Calculations on the (F<sub>O</sub>–N<sub>O</sub>) defect complex in baddeleyite-type HfO<sub>2</sub> (charge 0, on the O site with 3 Hf at 2.04 to 2.14 Å and the O site with 4 Hf at 2.14 to 2.25 Å, atom: F with 3 Hf at 2.11 to 2.31 Å, 3 O at 2.53 to 2.71 Å and 1 N at 2.54 Å, part of the defect) with r²SCAN yield a ground-state Bader charge of F of -0.79 e. Calculations on interstitial Li in 4H-SiC (space group P63mc) (4H polytype, charge +1, no free-carrier scattering, 1e20 defects/cm³, averaged over directions) with HSE06 (partly with r²SCAN force constants) + T-matrix and Boltzmann transport (remark: the same calculation in r2SCAN missed its lab check on dopants that give free carriers; the defect's scattering is probably a little low) yield a lattice thermal conductivity at 300 K with defect scattering from force-constant changes only (defect mass neglected) of 388 W m⁻¹ K⁻¹. Calculations on an In atom (bonded to 5 O and 1 H; to 5 O without the defect; 2.13 Å from the defect) at interstitial H (charge -1; as H on metal; nearest metals Ga at 1.7 Å, In at 2.1 Å, In at 2.4 Å, Zn at 2.8 Å and In at 3.0 Å) in amorphous In-Ga-Zn oxide (In:Ga:Zn = 1:2:1) with r²SCAN (remark: not checked against measurements; a learned potential made the glass; usually not the lowest form at this charge; includes a lasting rearrangement of the glass; without the cell's charged background, about 0.2 eV higher per unit of positive charge; with the core hole its sign may differ) yield an In 1s binding energy shift in the initial-state approximation, relative to the In mean in the pristine film of -0.25 eV and an initial-state In 1s core-level shift (CLS) from the same atom's binding energy in the pristine structure of 0.14 eV. Calculations on Nb-vacancy-assisted migration of Nb-site Ge in Nb (path: the lowest for long-range travel) with PBEsol (remark: an unconfirmed saddle; this method missed its lab check) yield a lowest principal value of the elastic dipole difference, saddle point minus orientation-averaged ground state (positive = expansive) of 0.6 eV, a ΔP<sub>2</sub> (ΔP<sub>1</sub> ≤ ΔP<sub>2</sub> ≤ ΔP<sub>3</sub>), principal values of the saddle-point elastic dipole minus the orientation-averaged ground-state dipole, positive = expansive of 3.0 eV and a largest principal value of the saddle-point elastic dipole tensor relative to the orientationally averaged ground-state dipole tensor (positive for lattice expansion) of 3.0 eV.